Computed values

When a bismuth dopant on a tellurium site (Bi_{Te}) (site 3 of 4) in trigonal SnHfTe₄ [P3m1, no. 156] (site fraction 1/16) is calculated with HSE06+D3(BJ), the near-Fermi-level density of states (DOS, window half-width ≈ 0.4 eV) is 0.280 states/eV per atom.
We ran vdW-DF-cx on orthorhombic Mo₃TiS₆Se₂ [Pmm2, no. 25] and found that its near-Fermi-level density of states (DOS, window half-width ≈ 0.4 eV) is 0.380 states/eV per atom.
When a neutral S-on-Rh antisite in Rh3Bi2S2 [I213] (28-atom cell) is calculated with DFT-PBEsol, the near-Fermi-level density of states (DOS, window half-width ≈ 0.4 eV) is 0.478 states/eV per atom.
When the neutral nickel vacancy (V_{Ni}) (site 4 of 4) in orthorhombic Al₆CuNi₄Rh [Amm2, no. 38] (24-atom host supercell) is calculated with r²SCAN-L, the near-Fermi-level density of states (DOS, window half-width ≈ 0.4 eV) is 0.384 states/eV per atom.
We ran r²SCAN+SOC on the neutral nickel vacancy (V_{Ni}) (site 3 of 3) in hexagonal Ni₇Ta [P6̄m2, no. 187] (24-atom host supercell) and found that its near-Fermi-level density of states (DOS, window half-width ≈ 0.4 eV) is 1.347 states/eV per atom.
When Ta5Rh [Cmmm] is calculated with optPBE-vdW, the near-Fermi-level density of states (DOS, window half-width ≈ 0.4 eV) is 0.808 states/eV per atom.
We ran HSE06+D3(BJ) on Y substituting for Ta (site 3 of 3) in TaSe2 [P-6m2] (25% Y) and found that its near-Fermi-level density of states (DOS, window half-width ≈ 0.4 eV) is 0.590 states/eV per atom.
We ran DFT-PBEsol on neutral antisite cobalt on the platinum sublattice (Co_{Pt}) in hexagonal PtCo₃Sc₂ [P6₃/mmc, no. 194] (36-atom host supercell) and found that its near-Fermi-level density of states (DOS, window half-width ≈ 0.4 eV) is 1.047 states/eV per atom, its spin polarization near the Fermi level is -29.68 %, its total magnetic moment per cell is 16.6 μ_B and its largest local magnetic moment (spin contribution) is 1.109 μ_B.
We ran DFT-PBEsol on trigonal In₂CoNi₂ [P3̄m1, no. 164] and found that its near-Fermi-level density of states (DOS, window half-width ≈ 0.4 eV) is 1.102 states/eV per atom, its spin polarization near the Fermi level is -55.11 % and its largest local magnetic moment (spin contribution) is 1.750 μ_B.
We ran hybrid DFT (HSE06) on a manganese dopant on a platinum site (Mn_{Pt}) in niggliite (SnPt) (doped with 25% manganese) and found that its near-Fermi-level density of states (DOS, window half-width ≈ 0.4 eV) is 0.347 states/eV per atom, its spin polarization near the Fermi level is 1.46 %, its total magnetic moment per cell is 4.01 μ_B and its largest local magnetic moment (spin contribution) is 4.304 μ_B.
When hexagonal ordered Hf₀.₅Zr₀.₅N [P6̄m2, no. 187] is calculated with MVS, the near-Fermi-level density of states (DOS, window half-width ≈ 0.4 eV) is 0.241 states/eV per atom.
We ran vdW-DF-cx on orthorhombic La₈SiSb₅Bi₂ [Fmmm, no. 69] (middle pair) and found that its near-Fermi-level density of states (DOS, window half-width ≈ 0.4 eV) is 0.455 states/eV per atom.
We ran DFT (r2SCAN) on a titanium dopant on a scandium site (Ti_{Sc}) (site 2 of 3) in triclinic Ir₃Sc₅ [P1̄, no. 2] (site fraction 1/20) and found that its near-Fermi-level density of states (DOS, window half-width ≈ 0.4 eV) is 0.708 states/eV per atom.
When a neutral Co-on-Au antisite (8-fold site) in CoPdAu2In [P3m1] (30-atom cell) is calculated with vdW-DF-C09, the near-Fermi-level density of states (DOS, window half-width ≈ 0.4 eV) is 1.146 states/eV per atom, the spin polarization near the Fermi level is -7.96 %, the total magnetic moment per cell is 1.684 μ_B and the largest local magnetic moment (spin contribution) is 1.856 μ_B.
When Sn substituting for Ga in LaZn5Ga2 [Immm] (1 in 8) is calculated with DFT-PBEsol, the near-Fermi-level density of states (DOS, window half-width ≈ 0.4 eV) is 0.268 states/eV per atom.
When a barium dopant on a strontium site (Ba_{Sr}) in monoclinic AuCa₂Sr₂ [C2/m, no. 12] (site fraction 1/12) is calculated with DFT (r2SCAN) (remark: doubtful: the cells may differ in a second way, such as a distortion that only some of them made, so their differences needn't come from the stated change), the near-Fermi-level density of states (DOS, window half-width ≈ 0.4 eV) is 0.984 states/eV per atom.
We ran hybrid DFT (HSE06) on neutral antisite antimony on the selenium sublattice (Sb_{Se}) (site 1 of 2) in monoclinic SnLa₄SbSe₂ [P2/m, no. 10] (32-atom host supercell) and found that its near-Fermi-level density of states (DOS, window half-width ≈ 0.4 eV) is 0.230 states/eV per atom.
When a neutral Ca-on-Rh antisite in Ca2RhN2 [I4/mmm] (25-atom cell) is calculated with DFT (r2SCAN), the near-Fermi-level density of states (DOS, window half-width ≈ 0.4 eV) is 0.582 states/eV per atom.
We ran v2-sregTM on the neutral tin vacancy (V_{Sn}) (site 1 of 2) in monoclinic Sn₃GaCuO₈ [Cm, no. 8] (26-atom host supercell) and found that its near-Fermi-level density of states (DOS, window half-width ≈ 0.4 eV) is 0.272 states/eV per atom.
We ran MVS on neutral interstitial antimony (Sbᵢ) in tetragonal ordered LaP₀.₂Sb₀.₈ [I4/mmm, no. 139] (30-atom host supercell) and found that its near-Fermi-level density of states (DOS, window half-width ≈ 0.4 eV) is 0.257 states/eV per atom.
When neutral antisite gold on the palladium sublattice (Au_{Pd}) (site 2 of 3) in monoclinic Al₆AuPd₅ [P2/m, no. 10] (24-atom host supercell) is calculated with SCAN, the near-Fermi-level density of states (DOS, window half-width ≈ 0.4 eV) is 0.240 states/eV per atom.
We ran hybrid DFT (HSE06) on neutral antisite niobium on the titanium sublattice (Nb_{Ti}) (site 4 of 5) in trigonal NbTi₅C₂N₄ [P3m1, no. 156] (48-atom host supercell) (remark: doubtful: the cells may differ in a second way, such as a distortion that only some of them made, so their differences needn't come from the stated change) and found that its near-Fermi-level density of states (DOS, window half-width ≈ 0.4 eV) is 0.254 states/eV per atom.
We ran r²SCAN+D3(BJ) on a phosphorus dopant on a carbon site (P_{C}) (site 1 of 2) in triclinic Ti₂CN [P1̄, no. 2] (site fraction 1/6) and found that its near-Fermi-level density of states (DOS, window half-width ≈ 0.4 eV) is 0.333 states/eV per atom.
When Ti4Mn4VFe3Al4 [P-43m] is calculated with BEEF-vdW (remark: doubtful), the near-Fermi-level density of states (DOS, window half-width ≈ 0.4 eV) is 1.037 states/eV per atom, the spin polarization near the Fermi level is -27.99 % and the largest local magnetic moment (spin contribution) is 2.540 μ_B.